Calculated properties

With PBEsol on HSE06 geometries, we obtain for Ca on Al's site in alpha-Al2O3 in R-3c (charge 0, spin 1/2, about C1 symmetry, nucleus: Al with 6 O at 1.80 to 2.03 Å, 1.96 Å from the atom with the most spin) an e²qQ/h of ²⁷Al of 4.91 MHz and a Voronoi spin population of the atom of -0.005 electrons.